With r²SCAN, we obtain for PtMn (P4/mmm) (+0.75% biaxial strain in the (110) plane) a net magnetization of 0.0 μB per atom.

Calculations on pyrite-type SnO$_2$ (strained +1.5% in shear between [110] and [001]) with r²SCAN yield an energy relative to the unstrained structure of 0.950 meV per atom and a τ$_{shear}$ of 1.833 GPa.

Calculations on ScInN2 (R3m) with LDA yield a directional harmonic mean hole mass ⟨1/m$_h$*⟩⁻¹ of 0.518 m_0.

Calculations on monoclinic Ca$_4$Cl$_5$F$_3$ (Pm) with r²SCAN (remark: doubtful: two programs disagree under PBEsol) yield a c of 8.995 Å.

With SCAN+rVV10, we obtain for monoclinic Ag$_2$KCsO$_4$ (C2) (-1% isotropic strain within the (001) plane) a calculated band gap of 1.6 eV.

Calculations on LiRuF6 (P312) (+1% biaxial strain in the (11-20) plane) with HSE yield a mean atomic volume of 13 Å3/atom.

Calculations on orthorhombic MgB$_2$C$_2$ (Pnnm) (strained +5.4% in shear between [010] and [001]) with r²SCAN yield a lowest zone-center optical phonon frequency (negative if imaginary) of 150.7 cm^-1, a direction-averaged optical dielectric constant of 7.731 and a polarization-averaged long-wavelength refractive index of 2.780.

With PET-MAD-S 1.6 (machine-learned potential), we obtain for MgPb4Se3S2 (Immm) a formation energy from the elements of -0.8 eV/atom.

Calculations on tetragonal Al$_2$CaSe$_4$ (I422) with GGA-PBEsol yield a lowest zone-center optical phonon frequency (negative if imaginary) of 58.71 cm^-1, a direction-averaged optical dielectric constant of 6.412, a lattice thermal conductivity at 300 K, averaged over x, y and z of 1.877 W/mK, a κ$_L$ perpendicular to c at 300 K of 1.070 W/mK, a lattice thermal conductivity κ$_L$ along c at 300 K of 3.491 W/mK and an isotropic average of the lattice thermal conductivity tensor at 300 K in the absence of isotopic disorder of 1.903 W/mK.

Calculations on orthorhombic Al$_4$P$_3$Sb (Amm2) with B3PW91 yield a calculated band gap of 1.5 eV.

With r²SCAN, we obtain for tetragonal La$_2$Pd$_2$PBiO$_2$ (P4mm) a mean atomic volume of 20 Å3/atom.

Calculations on monoclinic P$_2$Se (P2$_1$/m) with rVV10 yield a lowest zone-center optical phonon frequency (negative if imaginary) of 60.89 cm^-1.

With PET-OMAD-S (machine-learned potential), we obtain for tetragonal SnInPt$_2$ (P4/mmm) an elastic tensor component C$_{44}$ of 15.76 GPa, a Voigt-Reuss-Hill Poisson ratio ν$_{VRH}$ of 0.454, a polycrystalline P-wave velocity of 3.305 km/s, a S-wave velocity of the polycrystalline material of 0.960 km/s and a Debye temperature from elastic constants of 124.5 K.

Calculations on tetragonal AuNbTi$_2$ (P4/mmm) (lattice fixed to that of Zr$_2$NbAu) with PET-MAD-S 1.6 (machine-learned potential) (remark: without LO-TO splitting) yield a highest-frequency Γ mode without LO–TO splitting of 196 cm^-1.

Calculations on orthorhombic SnSi$_7$ (Pmm2) (lattice fixed to that of GeSi$_7$) with GW (G0W0@HSE06) yield a calculated band gap of 0.9 eV.

Calculations on LaAuSe2 (Pnnm) with r²SCAN (remark: doubtful) yield a directional harmonic mean hole mass ⟨1/m$_h$*⟩⁻¹ of 0.727 m_0.